Rh1 Sn1 Ta1 (F-43m) by r2SCAN meta-GGA -> density 11.47 g/cm³, energy above competing phases -111 meV/atom, cohesive energy 6.08 eV/atom
tetragonal PdO (P4_2/mmc) by r2SCAN meta-GGA -> calculated band gap 0.00 eV; vs experimental value: band gap = 1.0 eV
TaFe2 (Fd-3m) by r2SCAN meta-GGA -> volume 13.4 Å³/atom
LiSrP (P63/mmc) by LAK -> net magnetic moment 0.00 μB/atom
CaLaI4 (Imma), no spin by r²SCAN+rVV10 -> formation energy -1.68 eV/atom
Ni4PtAu (P4/mmm) by r2SCAN meta-GGA -> volume 12.6 Å³/atom
Ge2SeS (P21/m) by r²SCAN+rVV10 -> volume 22.4 Å³/atom
Li3 Mg1 Ni4 O8 (P-1) by r2SCAN meta-GGA -> formation energy -1.67 eV/atom
F4 Lu2 Se1 (R-3m) by r2SCAN meta-GGA -> density 8.78 g/cm³, energy above competing phases 63 meV/atom, cohesive energy 5.88 eV/atom
Cs2 Mg1 O4 Si1 (I-4) by TASK -> calculated band gap 6.89 eV
Al1 Li1 O4 Si1 (Pc) by DFT (PBE) -> density 2.50 g/cm³, energy above competing phases 24 meV/atom, cohesive energy 5.93 eV/atom; vs experimental value: Al1 Li1 O4 Si1 (low eucryptite, trigonal): density = 2.67 g/cm³ (293 K)
Cl1 Cs2 Cu4 F11 (C2) by HSE06 hybrid DFT -> volume 16.2 Å³/atom
Ba2 H5 Ir1 (Pmn2_1) by r2SCAN meta-GGA -> density 5.95 g/cm³, energy above competing phases 3 meV/atom, cohesive energy 3.53 eV/atom
Ge1 Se3 Tl2 (P-1) by HSEsol -> formation energy -0.40 eV/atom
CrB-type YCo by DFT (PBE) -> largest atomic moment 0.79 μB, magnetisation 0.00 T, size of the spin polarisation at Fermi level 0.0 %, lead of parallel spins over the best other order -14 meV per magnetic atom; vs experimental value: YCo (amorphous): saturation moment per atom = 0.3 μB (film, 4.2 K)
CeCoSi (P4/nmm) by DFT (PBE) -> shear modulus 34.4 GPa, Young's modulus 90 GPa